Tl2SnBr6 (thallium tin bromide) (I4/m) / r2SCAN+rVV10 / principal component of the electric field gradient at the thallium site: -4.04 ×10²¹ V/m² / asymmetry parameter of the electric field gradient at Tl: 0.00 / principal component of the electric field gradient at the tin site: 1.96 ×10²¹ V/m² / asymmetry parameter of the electric field gradient at Sn: 0.00
ErHCl (R-3m) / r2SCAN+rVV10 / principal component of the electric field gradient at the hydrogen site: 0.04 ×10²¹ V/m² / principal component of the electric field gradient at the chlorine site: -0.18 ×10²¹ V/m² / asymmetry parameter of the electric field gradient at Cl: 0.00 / magnitude of the Cl quadrupole coupling constant: 0.352 MHz / highest NQR transition frequency for Cl: 0.176 MHz
Rb4InAsCl12 (P4/mmm) / r2SCAN+rVV10 / principal component of the electric field gradient at the rubidium site: -0.99 ×10²¹ V/m² / asymmetry parameter of the electric field gradient at Rb: 0.37 / magnitude of the Rb quadrupole coupling constant: 3.20 MHz / highest NQR transition frequency for Rb: 1.64 MHz / principal component of the electric field gradient at the indium site: 2.65 ×10²¹ V/m² / asymmetry parameter of the electric field gradient at In: 0.00
Sr3Ni2Cu2As4 (P-3m1) / r2SCAN / principal component of the electric field gradient at the nickel site: 4.11 ×10²¹ V/m² / asymmetry parameter of the electric field gradient at Ni: 0.00 / magnitude of the Ni quadrupole coupling constant: 16.1 MHz / highest NQR transition frequency for Ni: 8.06 MHz / principal component of the electric field gradient at the copper site: 10.1 ×10²¹ V/m² / asymmetry parameter of the electric field gradient at Cu: 0.00
TlGaCl5 (thallium gallium chloride) (P-1) / r2SCAN+rVV10 / principal component of the electric field gradient at the gallium site: -3.71 ×10²¹ V/m² / asymmetry parameter of the electric field gradient at Ga: 0.84 / magnitude of the Ga quadrupole coupling constant: 15.3 MHz / highest NQR transition frequency for Ga: 8.51 MHz
KMgNpCl6 (P-31c) / r2SCAN+U / principal component of the electric field gradient at the potassium site: -0.29 ×10²¹ V/m² / asymmetry parameter of the electric field gradient at K: 0.00 / magnitude of the K quadrupole coupling constant: 0.417 MHz / highest NQR transition frequency for K: 0.208 MHz / principal component of the electric field gradient at the magnesium site: -0.029 ×10²¹ V/m² / asymmetry parameter of the electric field gradient at Mg: 0.00
CsPa2Br8 (cesium protactinium bromide) (P-1) / r2SCAN+rVV10 / principal component of the electric field gradient at the cesium site: 5.30 ×10²¹ V/m² / asymmetry parameter of the electric field gradient at Cs: 0.51 / magnitude of the Cs quadrupole coupling constant: 0.440 MHz / highest NQR transition frequency for Cs: 0.092 MHz
Cs2LiInBi2 (Ibam) / r2SCAN+rVV10 / principal component of the electric field gradient at the cesium site: -2.06 ×10²¹ V/m² / asymmetry parameter of the electric field gradient at Cs: 0.35 / magnitude of the Cs quadrupole coupling constant: 0.171 MHz / highest NQR transition frequency for Cs: 0.036 MHz / principal component of the electric field gradient at the lithium site: -0.057 ×10²¹ V/m² / asymmetry parameter of the electric field gradient at Li: 1